Calculated properties

We ran DFT-r2SCAN on O4PdZn2 [P4_122] and found that its Zn root mean square displacement (1D RMSD) at 298 K is 0.077 Å, its Pd root mean square displacement (1D RMSD) at 298 K is 0.054 Å and its O root mean square displacement (1D RMSD) at 298 K is 0.073 Å.
We ran DFT-r2SCAN on praseodymium ruthenate pyrochlore and found that its Pr root mean square displacement (1D RMSD) at 298 K is 0.082 Å, its Ru root mean square displacement (1D RMSD) at 298 K is 0.055 Å and its O root mean square displacement (1D RMSD) at 298 K is 0.074 Å.